{"formula": "Co3Se4", "sg": "C2/m", "xc": "r2SCAN", "average nearest-neighbor distance around Co (CN = 7) [angstrom]": 2.476}